First-principles data

r2SCAN meta-GGA predicts that the N–N complex (NO–NO) in cubic MgO (Fm-3m, cubic) (charge +3, C2v symmetry, local vibrational mode: the 2nd highest of 2, an asymmetric Mg-N-Mg stretch) (remark: its lab check passed, but had no case like this) has an isotope shift of the harmonic wavenumber (¹⁵N in place of ¹⁴N at both of the defect's N) of -10.4 cm-1.
PBEsol on r2SCAN geometries gives interstitial Sn in a-C:H (36 at.% H) (Fermi energy at midgap) (remark: not checked against measurements; the glass is a bond-switching model; no lower charge was tried) a most stable charge state of 0.00 e.
r2SCAN on HSE06 geometries predicts that the F–Mn complex (FN–MnGa) in wurtzite GaN (P6_3mc, hexagonal) (charge +1, spin 5/2, about Cs symmetry, nucleus: Ga with 4 N at 1.90 to 1.96 Å, 3.24 Å from the atom with the most spin) has a quadrupole coupling eQVzz/h of ⁶⁹Ga of -11.9 MHz and a net spin on the atom (in its Voronoi cell) of 0.011 electrons.
PBEsol on HSE06 geometries gives the Al–N complex (AlZr–NO) in monoclinic ZrO2 (charge +1, spin 1/2, on the O site with 3 Zr at a mean 2.09 Å, about C1 symmetry, nucleus: Al with 4 O at 1.79 to 2.08 Å and 1 N at 1.93 Å, part of the defect, 1.93 Å from the atom with the most spin) (remark: this charge is never the stable one) a quadrupole coupling eQVzz/h of ²⁷Al of -6.96 MHz and a net spin on the atom (in its Voronoi cell) of -0.001 electrons.
harmonic transition-state theory on rev-vdW-DF2 predicts that the reaction HCOOH* → CHOH* + O* on Ru(10-15) precovered with 8.9 CO per nm² (1.35 nm² cell) (remark: this method missed its lab check on clean surfaces' barriers; the barrier may be too high, as the path starts above the reactants' lowest state; the layer rearranges into a higher form than its reference, and a lower one may exist; the search may have missed a lower arrangement of the layer) has a log10 of the reaction probability per collision from the gas (300 °C, if the layer doesn't block it) of -8.2.
RPBE ΔSCF on r2SCAN+rVV10 geometries predicts that an N atom (bonded to 2 C and Si, and to Mo of the surface) of intact adsorbed SiH2(NMe2)2 on bare Mo(110) slab (surface coverage 0.89 nm⁻²) (remark: its lab check passed, but had no case like this) has a core-level N 1s binding energy (from the Fermi level, calibrated to one measured line) of 398.91 eV.
harmonic transition-state theory on RPBE//rev-vdW-DF2 predicts that the reaction Rh(hfac)(CO)2* → Rh(CF3C(O)CC(CF3)O)(CO)2* + H* on Rh(211) precovered with 10.1 H per nm² (1.78 nm² cell, hfac: hexafluoroacetylacetonate) (remark: the barrier may be far too high, as the path may not begin at the reactant's lowest pose; may be too fast, as any rise to the separated fragments isn't counted; the reactant is unbound in this method, so this means little) has a log10 of the forward rate constant in s⁻¹ (200 °C) of 4.2, a log10 of the forward rate constant in s⁻¹ (300 °C) of 5.9 and a log10 of the forward rate constant in s⁻¹ (400 °C) of 7.2.
r2SCAN+rVV10//rev-vdW-DF2 predicts that the reaction SiCl2CH3* → CH3* + SiCl2* on Si/Ti-terminated C54-TiSi2(131) (axes a < b < c) (remark: the same calculation in rev-vdW-DF2 missed its lab check) has an activation barrier from the adsorbed reactant of 1.75 eV.